Relaxed structures from a DFT study of vanadium (V, which isn't a vacancy) on Si's site next to interstitial F in SiC (P63mc)

They can include metastable forms and reference structures, such as a clean host or a free molecule. Learned potentials proposed many of the starting structures, and made any amorphous part.

A periodic cell (C200FSi199V), relaxed in HSE06:
401
Lattice="15.3642 0 0 -7.6821 13.3058 0 0 0 20.1129" pbc="T T T"
Si -0.001 0.001 -0.001
Si 6.146 0 -0.001
Si 12.29 0.001 -0.002
Si -1.538 2.662 -0.001
Si 1.535 2.661 -0.001
Si 7.685 2.658 -0.002
Si -0.002 5.323 -0.002
Si -4.605 7.983 -0.002
Si -3.073 10.645 -0.001
Si -0.002 10.646 -0.002
C 6.086 5.237 1.821
C 9.295 5.278 1.825
C 7.726 8.077 1.821
C 0 0.002 1.886
C 3.074 -0.001 1.884
C 12.29 0.001 1.885
C 4.602 2.647 1.884
C 7.685 2.649 1.881
C 10.763 2.645 1.884
C -1.535 2.66 1.886
C 1.535 2.66 1.886
C -3.055 5.323 1.884
C -0.001 5.323 1.885
C 3.053 5.323 1.884
C -4.597 7.987 1.881
C -1.535 7.986 1.884
C 1.528 7.986 1.884
C 4.569 8.007 1.87
C -3.072 10.647 1.885
C -0.002 10.646 1.884
C -6.137 10.658 1.884
C 3.067 10.651 1.884
C 6.135 10.662 1.884
C -1.538 13.304 1.885
C 1.535 13.303 1.884
Si -0.001 1.775 2.514
Si 3.068 1.768 2.516
Si 6.151 1.772 2.516
Si 9.218 1.771 2.515
Si 12.293 1.77 2.514
Si -1.532 4.435 2.514
Si 1.525 4.433 2.515
Si 4.569 4.416 2.512
Si 7.705 4.434 2.52
Si 10.781 4.42 2.499
Si -3.07 7.098 2.515
Si -0.005 7.097 2.514
Si 3.051 7.092 2.52
V 6.149 7.094 2.505
Si 9.231 7.077 2.52
Si -4.605 9.754 2.516
Si -1.537 9.759 2.514
Si 1.532 9.76 2.514
Si 4.602 9.779 2.52
Si 7.679 9.803 2.512
Si -6.143 12.426 2.515
Si -3.072 12.418 2.515
Si -0.001 12.419 2.514
Si 3.07 12.423 2.514
Si 6.141 12.43 2.514
F 7.687 6.207 3.149
C 0 1.774 4.407
C 3.07 1.772 4.407
C 6.142 1.763 4.411
C 9.223 1.762 4.41
C 12.293 1.772 4.407
C -1.534 4.434 4.407
C 1.533 4.435 4.407
C 4.599 4.428 4.406
C 10.764 4.43 4.4
C -3.06 7.098 4.41
C -0.002 7.096 4.407
C 3.054 7.099 4.41
C -4.601 9.767 4.411
C -1.536 9.759 4.407
C 1.533 9.759 4.408
C 4.598 9.772 4.41
C 7.683 9.77 4.406
C -6.145 12.423 4.407
C -3.073 12.419 4.408
C -0.001 12.417 4.407
C 3.072 12.42 4.407
C 6.145 12.422 4.407
C 7.687 4.36 4.451
C 6.087 7.13 4.465
C 9.286 7.13 4.451
Si 0 0.002 5.028
Si 3.073 0 5.029
Si 12.29 0.002 5.029
Si -1.537 2.661 5.028
Si 1.535 2.66 5.028
Si 4.608 2.653 5.029
Si 10.756 2.659 5.026
Si -3.071 5.322 5.026
Si -0.002 5.322 5.029
Si 3.066 5.321 5.031
Si 6.144 5.287 5.042
Si 9.232 5.315 5.04
Si -1.533 7.985 5.03
Si 1.524 7.987 5.032
Si 4.56 8.012 5.047
Si 7.712 8.002 5.042
Si -3.069 10.649 5.03
Si -0.002 10.646 5.029
Si -6.139 10.65 5.029
Si 3.064 10.654 5.032
Si 6.143 10.651 5.031
Si -1.539 13.301 5.03
Si 1.537 13.302 5.03
Si 7.684 2.622 5.057
Si -4.574 8.001 5.057
C 0 0 6.914
C 3.073 0 6.915
C 12.291 0 6.915
C 7.682 2.644 6.937
C -1.537 2.661 6.914
C 1.536 2.661 6.914
C 4.609 2.659 6.916
C 10.755 2.66 6.915
C -3.072 5.323 6.915
C 0 5.323 6.915
C 3.071 5.323 6.915
C 6.143 5.32 6.923
C 9.224 5.319 6.925
C -4.595 7.992 6.938
C -1.534 7.985 6.918
C 1.533 7.985 6.918
C 4.598 7.99 6.928
C 7.683 7.987 6.923
C -6.144 10.646 6.916
C -3.071 10.646 6.918
C 0 10.645 6.917
C 3.07 10.646 6.918
C 6.144 10.646 6.915
C -1.536 13.303 6.918
C 1.536 13.303 6.918
Si 1.536 0.887 7.543
Si 4.61 0.885 7.545
Si 10.754 0.887 7.544
Si 13.827 0.888 7.543
Si -0.001 3.548 7.543
Si 3.072 3.547 7.543
Si 6.147 3.54 7.55
Si 9.219 3.543 7.549
Si 12.291 3.548 7.543
Si -1.537 6.21 7.544
Si 1.534 6.21 7.545
Si 4.605 6.211 7.546
Si 7.685 6.208 7.544
Si 10.76 6.211 7.549
Si -0.001 8.872 7.547
Si 6.143 8.873 7.546
Si 9.226 8.874 7.55
Si -4.607 11.532 7.545
Si -1.537 11.532 7.547
Si 1.535 11.532 7.547
Si 4.607 11.533 7.545
Si 7.683 11.533 7.543
Si 7.682 0.878 7.556
Si -3.065 8.875 7.556
Si 3.064 8.876 7.553
C 1.536 0.887 9.435
C 4.609 0.886 9.437
C 7.682 0.882 9.444
C 10.754 0.886 9.436
C 13.827 0.887 9.434
C 0 3.548 9.435
C 3.072 3.548 9.435
C 6.145 3.547 9.439
C 9.219 3.547 9.44
C 12.291 3.548 9.435
C -1.536 6.21 9.436
C 1.536 6.21 9.436
C 4.608 6.21 9.437
C 7.682 6.209 9.436
C 10.757 6.21 9.44
C -3.069 8.873 9.444
C 0 8.871 9.438
C 3.069 8.872 9.441
C 6.144 8.871 9.437
C 9.219 8.872 9.439
C -4.609 11.532 9.437
C -1.536 11.532 9.438
C 1.536 11.531 9.438
C 4.608 11.532 9.436
C 7.682 11.532 9.435
Si 0 0.001 10.055
Si 3.073 0 10.057
Si 12.291 0 10.056
Si -1.537 2.661 10.055
Si 1.536 2.661 10.055
Si 4.608 2.66 10.057
Si 7.682 2.659 10.059
Si 10.756 2.661 10.057
Si -3.072 5.322 10.057
Si -0.001 5.322 10.056
Si 3.072 5.322 10.056
Si 6.145 5.322 10.056
Si 9.219 5.322 10.057
Si -4.607 7.984 10.059
Si -1.535 7.984 10.06
Si 1.534 7.984 10.059
Si 4.608 7.984 10.057
Si 7.682 7.984 10.056
Si -6.146 10.646 10.057
Si -3.072 10.646 10.06
Si -0.001 10.645 10.059
Si 3.071 10.646 10.059
Si 6.145 10.646 10.056
Si -1.537 13.304 10.06
Si 1.537 13.304 10.06
C 0 0.001 11.941
C 3.072 0 11.942
C 6.144 -0.001 11.945
C 9.219 -0.001 11.945
C 12.291 0 11.942
C -1.536 2.661 11.941
C 1.536 2.661 11.941
C 4.608 2.661 11.942
C 7.682 2.661 11.943
C 10.755 2.661 11.942
C -3.072 5.322 11.942
C 0 5.322 11.942
C 3.072 5.322 11.941
C 6.145 5.323 11.941
C 9.218 5.322 11.942
C -4.609 7.984 11.943
C -1.536 7.983 11.945
C 1.535 7.983 11.944
C 4.608 7.984 11.942
C 7.682 7.984 11.941
C -6.146 10.646 11.942
C -3.073 10.646 11.945
C -0.001 10.645 11.944
C 3.072 10.646 11.944
C 6.145 10.645 11.941
Si -0.001 1.774 12.57
Si 3.072 1.774 12.57
Si 6.145 1.774 12.571
Si 9.219 1.774 12.57
Si 12.292 1.774 12.57
Si -1.536 4.435 12.57
Si 1.535 4.435 12.569
Si 4.608 4.435 12.569
Si 7.682 4.435 12.569
Si 10.755 4.435 12.57
Si -3.073 7.096 12.57
Si -0.001 7.096 12.572
Si 3.072 7.096 12.569
Si 6.145 7.097 12.569
Si 9.218 7.097 12.569
Si -4.61 9.759 12.571
Si -1.537 9.758 12.572
Si 1.536 9.758 12.571
Si 4.609 9.759 12.569
Si 7.682 9.758 12.569
Si -6.146 12.42 12.57
Si -3.074 12.419 12.573
Si -0.001 12.419 12.572
Si 3.073 12.419 12.572
Si 6.145 12.42 12.569
C -0.001 1.774 14.462
C 3.071 1.774 14.461
C 6.144 1.774 14.461
C 9.219 1.774 14.461
C 12.292 1.774 14.461
C -1.536 4.435 14.461
C 1.535 4.435 14.46
C 4.608 4.435 14.46
C 7.682 4.435 14.46
C 10.755 4.435 14.46
C -3.073 7.096 14.461
C -0.001 7.096 14.462
C 3.071 7.096 14.46
C 6.145 7.097 14.46
C 9.218 7.097 14.46
C -4.61 9.759 14.461
C -1.537 9.758 14.463
C 1.536 9.758 14.462
C 4.609 9.759 14.46
C 7.681 9.759 14.46
C -6.147 12.42 14.461
C -3.074 12.419 14.463
C -0.001 12.419 14.463
C 3.073 12.42 14.462
C 6.145 12.42 14.46
Si -0.001 0.001 15.083
Si 3.072 0.001 15.083
Si 6.145 0 15.083
Si 9.218 0 15.083
Si 12.291 0.001 15.082
Si -1.537 2.661 15.083
Si 1.535 2.661 15.083
Si 4.607 2.661 15.08
Si 7.682 2.66 15.079
Si 10.756 2.661 15.081
Si -3.072 5.322 15.081
Si -0.001 5.322 15.083
Si 3.07 5.322 15.079
Si 6.145 5.322 15.079
Si 9.219 5.322 15.08
Si -4.609 7.984 15.079
Si -1.537 7.983 15.083
Si 1.535 7.983 15.081
Si 4.607 7.985 15.076
Si 7.682 7.984 15.079
Si -6.146 10.646 15.08
Si -3.074 10.645 15.083
Si -0.001 10.645 15.083
Si 3.072 10.646 15.081
Si 6.145 10.647 15.079
C -0.001 0.001 16.969
C 3.072 0.001 16.969
C 6.144 0 16.968
C 9.218 0 16.968
C 12.291 0.001 16.968
C -1.537 2.661 16.969
C 1.535 2.661 16.969
C 4.606 2.66 16.965
C 7.682 2.659 16.961
C 10.756 2.66 16.965
C -3.071 5.322 16.965
C -0.001 5.322 16.968
C 3.069 5.321 16.964
C 6.144 5.322 16.965
C 9.22 5.321 16.964
C -4.608 7.985 16.961
C -1.537 7.984 16.968
C 1.534 7.984 16.967
C 4.605 7.986 16.96
C 7.681 7.985 16.965
C -6.146 10.648 16.965
C -3.073 10.646 16.968
C -0.001 10.645 16.969
C 3.071 10.647 16.967
C 6.144 10.648 16.964
Si 1.536 0.887 17.598
Si 4.608 0.886 17.597
Si 7.681 0.886 17.596
Si 10.754 0.887 17.597
Si 13.827 0.888 17.598
Si -0.001 3.548 17.598
Si 3.072 3.548 17.596
Si 6.145 3.543 17.587
Si 9.218 3.544 17.59
Si 12.291 3.549 17.597
Si -1.537 6.21 17.597
Si 1.534 6.21 17.595
Si 4.603 6.211 17.583
Si 7.684 6.208 17.59
Si 10.759 6.212 17.59
Si -3.073 8.872 17.596
Si -0.002 8.871 17.597
Si 3.069 8.873 17.59
Si 6.141 8.875 17.583
Si 9.223 8.873 17.587
Si -4.609 11.533 17.597
Si -1.538 11.532 17.598
Si 1.535 11.533 17.597
Si 4.608 11.534 17.595
Si 7.682 11.533 17.596
C 1.536 0.887 19.49
C 4.608 0.886 19.488
C 7.681 0.885 19.486
C 10.754 0.885 19.488
C 13.827 0.887 19.49
C -0.001 3.549 19.49
C 3.072 3.549 19.49
C 6.144 3.538 19.475
C 9.219 3.538 19.474
C 12.291 3.548 19.49
C -1.535 6.211 19.488
C 1.534 6.211 19.488
C 4.598 6.214 19.472
C 7.684 6.208 19.484
C 10.764 6.214 19.474
C -3.072 8.873 19.486
C -0.002 8.872 19.488
C 3.066 8.874 19.483
C 6.136 8.878 19.472
C 9.226 8.876 19.475
C -4.609 11.533 19.488
C -1.537 11.532 19.489
C 1.534 11.532 19.488
C 4.607 11.533 19.488
C 7.681 11.532 19.49
Si 3.073 0 20.111
Si 9.217 0 20.111
Si 4.608 2.658 20.109
Si 10.754 2.658 20.11
Si -3.07 5.325 20.11
Si 3.067 5.323 20.107
Si 6.132 5.317 20.067
Si 9.239 5.31 20.091
Si -1.538 7.985 20.111
Si 1.532 7.985 20.109
Si 4.604 7.987 20.085
Si 7.68 7.998 20.067
Si -6.144 10.647 20.109
Si 3.07 10.648 20.109
Si 6.142 10.65 20.107

A periodic cell (C200FSi199V, charge -1, net moment 1 μB), relaxed in HSE06:
401
Lattice="15.3642 0 0 -7.6821 13.3058 0 0 0 20.1129" pbc="T T T"
Si -0.002 0.003 0
Si 6.147 0.003 0
Si 9.218 0.001 -0.001
Si 12.291 0.001 -0.001
Si 1.533 2.662 -0.001
Si 4.612 2.662 -0.001
Si 7.683 2.66 0
Si 10.755 2.66 -0.001
Si 13.827 2.66 0
Si -0.002 5.322 0.001
Si 3.073 5.322 0.001
Si 6.147 5.322 0.001
Si 9.219 5.318 0
Si 12.291 5.318 0
Si -1.54 7.982 0
Si 1.535 7.985 0.001
Si 4.61 7.985 0.001
Si 7.685 7.982 0
Si 10.755 7.973 -0.001
Si 3.073 10.646 -0.001
C 3.073 0.093 1.825
C -2.943 10.665 1.798
C 9.089 10.665 1.798
C 6.156 0.016 1.881
C 9.221 0 1.885
C 12.289 0 1.885
C 15.353 0.016 1.881
C 1.526 2.679 1.885
C 4.619 2.679 1.885
C 7.683 2.66 1.885
C 10.755 2.656 1.884
C 13.826 2.66 1.885
C -0.001 5.323 1.886
C 3.073 5.325 1.886
C 6.146 5.323 1.886
C 9.209 5.301 1.886
C 12.301 5.301 1.886
C 10.755 7.877 1.868
C -1.531 7.969 1.886
C 1.538 7.983 1.886
C 4.608 7.983 1.886
C 7.676 7.969 1.886
C 0.022 10.646 1.884
C 3.073 10.646 1.884
C 6.123 10.646 1.884
Si -0.003 1.774 2.514
Si 3.073 1.801 2.498
Si 6.148 1.774 2.514
Si 9.218 1.773 2.513
Si 12.292 1.773 2.513
Si -1.534 4.427 2.514
Si 1.533 4.441 2.514
Si 4.612 4.441 2.514
Si 7.679 4.427 2.514
Si 10.755 4.429 2.513
Si -3.071 7.075 2.513
Si 0.001 7.093 2.514
Si 3.073 7.097 2.514
Si 6.144 7.093 2.514
Si 9.216 7.075 2.513
Si -1.514 9.748 2.499
Si 7.659 9.748 2.499
V -4.61 9.766 2.497
Si 1.543 9.759 2.514
Si 4.602 9.759 2.514
Si -6.135 12.426 2.516
Si -3.084 12.426 2.516
Si -0.004 12.425 2.513
Si 3.073 12.42 2.513
Si 6.149 12.425 2.513
F -4.61 11.533 3.14
C -0.008 1.783 4.411
C 3.073 1.785 4.401
C 6.153 1.783 4.411
C 9.219 1.774 4.407
C 12.29 1.774 4.407
C -1.535 4.432 4.409
C 1.536 4.438 4.407
C 4.61 4.438 4.407
C 7.68 4.432 4.409
C 10.755 4.431 4.408
C -3.068 7.078 4.412
C 0.001 7.095 4.407
C 3.073 7.097 4.407
C 6.144 7.095 4.407
C 9.213 7.078 4.412
C -1.529 9.754 4.402
C 1.539 9.757 4.407
C 4.606 9.757 4.407
C 7.674 9.754 4.402
C 0.011 12.422 4.41
C 3.073 12.419 4.407
C 6.134 12.422 4.41
C -4.609 9.69 4.52
C -6.207 12.456 4.454
C -3.012 12.456 4.454
Si 3.073 0.008 5.035
Si 9.222 0 5.028
Si 12.287 0 5.028
Si -1.538 2.663 5.029
Si 1.536 2.661 5.024
Si 4.61 2.661 5.024
Si 7.683 2.663 5.029
Si 10.755 2.659 5.028
Si 0 5.322 5.027
Si 3.073 5.323 5.026
Si 6.145 5.322 5.027
Si 9.216 5.314 5.029
Si 12.294 5.314 5.029
Si -1.538 7.981 5.024
Si 1.536 7.984 5.026
Si 4.609 7.984 5.026
Si 7.684 7.981 5.024
Si -3.062 10.645 5.044
Si 0 10.646 5.024
Si 3.073 10.645 5.027
Si 6.145 10.646 5.024
Si 9.207 10.645 5.044
Si 6.172 0.017 5.054
Si 15.337 0.017 5.054
Si 10.755 7.942 5.055
C 3.073 0.006 6.926
C 6.16 0.009 6.939
C 9.22 0.001 6.918
C 12.289 0.001 6.918
C 15.349 0.009 6.939
C 1.535 2.662 6.915
C 4.61 2.662 6.915
C 7.684 2.662 6.918
C 10.755 2.66 6.917
C 13.825 2.662 6.918
C -0.001 5.322 6.915
C 3.073 5.323 6.914
C 6.146 5.322 6.915
C 9.218 5.317 6.919
C 12.291 5.317 6.919
C -1.537 7.982 6.915
C 1.536 7.984 6.914
C 4.609 7.984 6.914
C 7.682 7.982 6.915
C 10.755 7.961 6.943
C -3.065 10.646 6.934
C 0.001 10.646 6.915
C 3.073 10.645 6.915
C 6.144 10.646 6.915
C 9.21 10.646 6.934
Si 1.533 0.888 7.547
Si 4.612 0.888 7.547
Si 10.755 0.887 7.545
Si -0.001 3.548 7.542
Si 3.073 3.547 7.541
Si 6.146 3.548 7.542
Si 9.218 3.547 7.545
Si 12.291 3.547 7.545
Si -1.538 6.209 7.542
Si 1.536 6.209 7.541
Si 4.609 6.209 7.541
Si 7.683 6.209 7.542
Si -3.074 8.867 7.547
Si -0.002 8.871 7.541
Si 3.073 8.871 7.541
Si 6.147 8.871 7.541
Si 9.22 8.867 7.547
Si -4.61 11.533 7.545
Si 1.536 11.532 7.542
Si 4.609 11.532 7.542
Si 7.689 0.891 7.555
Si 13.821 0.891 7.555
Si 10.755 6.198 7.557
Si -1.532 11.536 7.551
Si 7.677 11.536 7.551
C 1.535 0.889 9.44
C 4.61 0.889 9.44
C 7.687 0.89 9.445
C 10.755 0.887 9.438
C 13.823 0.89 9.445
C -0.001 3.548 9.436
C 3.073 3.549 9.435
C 6.146 3.548 9.436
C 9.219 3.547 9.438
C 12.291 3.547 9.438
C -1.537 6.209 9.436
C 1.536 6.209 9.434
C 4.609 6.209 9.434
C 7.683 6.209 9.436
C 10.755 6.202 9.447
C -3.073 8.869 9.441
C 0 8.871 9.435
C 3.073 8.871 9.434
C 6.145 8.871 9.435
C 9.218 8.869 9.441
C -4.61 11.533 9.439
C -1.533 11.533 9.443
C 1.537 11.532 9.436
C 4.608 11.532 9.436
C 7.679 11.533 9.443
Si -0.002 0.002 10.058
Si 3.073 0.001 10.057
Si 6.147 0.002 10.058
Si 9.22 0 10.059
Si 12.289 0 10.059
Si -1.538 2.662 10.059
Si 1.536 2.662 10.056
Si 4.609 2.662 10.056
Si 7.683 2.662 10.059
Si 10.755 2.661 10.058
Si -3.072 5.32 10.06
Si -0.001 5.322 10.055
Si 3.073 5.322 10.054
Si 6.146 5.322 10.055
Si 9.218 5.32 10.06
Si -1.537 7.983 10.056
Si 1.536 7.984 10.054
Si 4.609 7.984 10.054
Si 7.682 7.983 10.056
Si 10.755 7.981 10.058
Si -6.147 10.645 10.056
Si -3.073 10.645 10.056
Si 0.001 10.645 10.057
Si 3.073 10.645 10.055
Si 6.144 10.645 10.057
C -0.001 0.001 11.944
C 3.073 0.001 11.943
C 6.146 0.001 11.944
C 9.219 0 11.944
C 12.29 0 11.944
C -1.537 2.663 11.944
C 1.536 2.663 11.942
C 4.609 2.663 11.942
C 7.682 2.663 11.944
C 10.755 2.661 11.944
C -3.072 5.321 11.945
C 0 5.323 11.941
C 3.073 5.323 11.941
C 6.145 5.323 11.941
C 9.217 5.321 11.945
C -4.61 7.983 11.944
C -1.536 7.983 11.942
C 1.537 7.983 11.94
C 4.609 7.983 11.94
C 7.681 7.983 11.942
C -6.146 10.645 11.942
C -3.073 10.645 11.942
C 0.001 10.644 11.943
C 3.073 10.644 11.941
C 6.144 10.644 11.943
Si 0 1.776 12.57
Si 3.073 1.775 12.57
Si 6.145 1.776 12.57
Si 9.218 1.774 12.572
Si 12.291 1.774 12.572
Si -1.536 4.436 12.572
Si 1.536 4.436 12.57
Si 4.609 4.436 12.57
Si 7.681 4.436 12.572
Si 10.755 4.435 12.572
Si -3.072 7.096 12.571
Si 0 7.097 12.57
Si 3.073 7.097 12.57
Si 6.145 7.097 12.57
Si 9.218 7.096 12.571
Si -4.61 9.758 12.57
Si -1.536 9.758 12.57
Si 1.537 9.757 12.57
Si 4.608 9.757 12.57
Si 7.682 9.758 12.57
Si -6.146 12.419 12.57
Si -3.073 12.419 12.57
Si 0 12.419 12.57
Si 3.073 12.418 12.572
Si 6.145 12.419 12.57
C 0 1.777 14.459
C 3.073 1.776 14.46
C 6.145 1.777 14.459
C 9.218 1.774 14.462
C 12.291 1.774 14.462
C -1.536 4.436 14.462
C 1.537 4.437 14.461
C 4.609 4.437 14.461
C 7.681 4.436 14.462
C 10.755 4.435 14.462
C -3.072 7.096 14.46
C 0.001 7.096 14.461
C 3.073 7.097 14.462
C 6.144 7.096 14.461
C 9.217 7.096 14.46
C -4.61 9.757 14.46
C -1.536 9.757 14.46
C 1.538 9.757 14.46
C 4.608 9.757 14.46
C 7.681 9.757 14.46
C -6.146 12.419 14.459
C -3.073 12.419 14.459
C 0.001 12.419 14.46
C 3.073 12.418 14.462
C 6.144 12.419 14.46
Si -0.001 0.002 15.078
Si 3.073 0.001 15.082
Si 6.146 0.002 15.078
Si 9.218 0 15.083
Si 12.291 0 15.083
Si -1.536 2.662 15.084
Si 1.536 2.663 15.082
Si 4.609 2.663 15.082
Si 7.681 2.662 15.084
Si 10.755 2.661 15.084
Si -3.072 5.322 15.083
Si 0 5.323 15.084
Si 3.073 5.323 15.084
Si 6.145 5.323 15.084
Si 9.217 5.322 15.083
Si -4.61 7.983 15.08
Si -1.536 7.983 15.082
Si 1.537 7.984 15.084
Si 4.609 7.984 15.084
Si 7.681 7.983 15.082
Si -6.146 10.645 15.082
Si -3.073 10.645 15.082
Si 0.002 10.644 15.08
Si 3.073 10.644 15.083
Si 6.144 10.644 15.08
C -0.003 0.004 16.957
C 3.073 0.004 16.963
C 6.148 0.004 16.957
C 9.219 0 16.967
C 12.29 0 16.967
C -1.537 2.662 16.967
C 1.536 2.665 16.965
C 4.609 2.665 16.965
C 7.682 2.662 16.967
C 10.755 2.661 16.968
C -3.072 5.321 16.966
C 0 5.323 16.969
C 3.073 5.323 16.97
C 6.145 5.323 16.969
C 9.217 5.321 16.966
C -1.535 7.982 16.965
C 1.536 7.984 16.969
C 4.609 7.984 16.969
C 7.68 7.982 16.965
C 10.755 7.98 16.961
C -3.071 10.645 16.964
C 0.004 10.643 16.961
C 3.073 10.644 16.968
C 6.141 10.643 16.961
C 9.216 10.645 16.964
Si 1.532 0.89 17.592
Si 4.613 0.89 17.592
Si 7.682 0.888 17.597
Si 10.755 0.887 17.599
Si 13.827 0.888 17.597
Si -0.001 3.549 17.599
Si 3.073 3.548 17.599
Si 6.146 3.549 17.599
Si 9.218 3.548 17.599
Si 12.291 3.548 17.599
Si -1.537 6.209 17.599
Si 1.536 6.21 17.6
Si 4.609 6.21 17.6
Si 7.682 6.209 17.599
Si 10.755 6.206 17.595
Si -3.074 8.866 17.592
Si -0.001 8.871 17.598
Si 3.073 8.871 17.6
Si 6.146 8.871 17.598
Si 9.219 8.866 17.592
Si -4.61 11.535 17.595
Si -1.53 11.537 17.585
Si 1.537 11.532 17.597
Si 4.608 11.532 17.597
Si 7.675 11.537 17.584
C 1.527 0.894 19.473
C 4.618 0.894 19.473
C 7.685 0.889 19.485
C 10.755 0.887 19.488
C 13.824 0.889 19.485
C 3.073 3.549 19.49
C 9.219 3.546 19.488
C 12.291 3.546 19.488
C -0.003 3.55 19.488
C 6.148 3.55 19.488
C -1.537 6.208 19.489
C 1.536 6.21 19.491
C 4.609 6.21 19.491
C 7.682 6.207 19.489
C 10.755 6.199 19.48
C -3.074 8.861 19.475
C -0.001 8.871 19.49
C 3.073 8.871 19.491
C 6.146 8.871 19.49
C 9.219 8.861 19.475
C -4.61 11.536 19.481
C -1.52 11.543 19.461
C 1.539 11.533 19.487
C 4.606 11.533 19.487
C 7.666 11.543 19.461
Si 3.073 0.02 20.095
Si -3.051 10.644 20.077
Si 0.001 10.649 20.11
Si 6.144 10.649 20.11
Si 9.196 10.644 20.077
